DFT results

Calculations on LiScS2 (space group P-3m1) with r²SCAN (remark: without LO-TO splitting) yield an ω<sub>max</sub>(Γ) of 424 1/cm.
With GGA-PBEsol, we obtain for Th<sub>2</sub>Au (space group I4/mcm) an ω<sub>log</sub> of 7.7 meV, a clean-limit London penetration depth of 65 nm, a ξ<sub>0</sub> (clean limit) of 78 nm, a relative width of the superconducting gap distribution on the Fermi surface of 23 % and an electron–phonon coupling constant times mean square phonon energy of 60 meV².
Calculations on NeHg2SbF6 (space group P2/m) with r²SCAN+rVV10 yield a V/N of 18.4 Å³ per atom.
With r²SCAN, we obtain for PbCd<sub>2</sub>O<sub>4</sub> (space group Pbam) a V/N of 13.4 Å³ per atom.
Calculations on RbHgAs (space group P6<sub>3</sub>/mmc) with PBEsol, fully quasi-harmonic yield a PBEsol orientation-averaged coefficient of linear thermal expansion α at 300 K in the full quasiharmonic approximation of 28.0 ppm/K.
With r²SCAN, we obtain for TlIn<sub>3</sub>I<sub>4</sub> (space group Pm) a mass density of 5.69 g/cc, a formation energy ΔE<sub>cp</sub> relative to the most competing phases of 1 meV per atom and a cohesive energy E<sub>c</sub> of 2.38 eV atom⁻¹.
With r²SCAN, we obtain for Li<sub>3</sub>Sn (space group R-3m) a hyperbolic bandwidth of 0.00 eV, a chroma in the L*a*b* color space of 12, a CIELAB L* of 67, an a* of 0.00, a CIELAB yellow-blue coordinate b* of -12 and a minimum plasma energy over polarizations of 4.33 eV.
Calculations on Ag<sub>2</sub>PtBr<sub>6</sub> (space group I4/m) with r²SCAN+rVV10 yield a total magnetic moment per atom of 0.00 μB/atom.
With r²SCAN+rVV10, we obtain for alpha-TeI a mass density of 5.42 g/cc, a formation energy ΔE<sub>cp</sub> relative to the most competing phases of 8 meV per atom and a cohesive energy E<sub>c</sub> of 2.06 eV atom⁻¹. In the lab, it shows a density of 5.41 g/cm³ (α, single crystal, observed density, direct density measurement).
With r²SCAN with independent particles and HSE06's gap, at long wavelengths, we obtain for Ca2P2Se6 (space group P21/c) a long-wavelength birefringence in the independent-particle approximation of 0.081 and a static refractive index in the independent-particle approximation of 2.50.
With r²SCAN, we obtain for Li<sub>4</sub>CaSb<sub>2</sub> (space group P6<sub>3</sub>/mmc) an enthalpy of formation of -0.85 eV atom⁻¹.
Calculations on Ga2SiAs2 (space group R3m) (temperature: 300, grain: 50) with Boltzmann equation in PET-MAD, on a structure that the potential relaxed and DFT didn't yield a mean LTC at 300 K (phonon Boltzmann equation, machine-learned force field) of 26.66 W/(m·K), a directionally averaged lattice thermal conductivity κ<sub>L</sub> of the isotopically pure crystal at 300 K from the phonon BTE with an ML potential of 27.40 W/(m·K), a mean relative phonon linewidth at 300 K (BTE, machine-learning potential) of 0.4 %, a MLIP-BTE fraction of phonon thermal conductivity arising from intermode tunneling at 300 K of 0.0 %, a Γ<sub>4ph</sub>/Γ<sub>total</sub> of heat-carrying modes (300 K, BTE, ML potential) of 8 % and a phonon mean-free-path at a normalised accumulated thermal conductivity of 0.5 at 300 K (Peierls–Boltzmann equation, ML interatomic potential) of 132.4 nm.
Calculations on ScSeBr (space group Cmcm) with r²SCAN yield an electron band mass of 1.63 mₑ.
Calculations on OsB (space group P6<sub>3</sub>/mmc) with r²SCAN yield a total magnetic moment per atom of 0.00 μB/atom.
Calculations on Li2PdSi (space group F-43m) with isotropic Eliashberg theory in PBEsol yield an isotropic Eliashberg T<sub>c</sub> of 0.6 K.
Calculations on Ag2Mo2O7 (space group P21) with r²SCAN+rVV10 yield a total magnetic moment per atom of 0.00 μB/atom.